{"formula": "amorphous InGaZnO4 (cooled at 3 K/ps)", "case": "O atom (bonded to 1 In, 2 Ga and 1 Zn; 3.12 Å from the defect) at an O vacancy (charge +2; the missing O was bonded to 3 In; nearest metals In at 2.3 Å, In at 2.6 Å, In at 2.7 Å, Ga at 2.8 Å and Ga at 3.1 Å)", "xc": "LAK on r2SCAN geometries", "remark": "such values missed their lab check; a learned potential made the glass", "quadrupole coupling C_Q of ¹⁷O [MHz]": 3.02}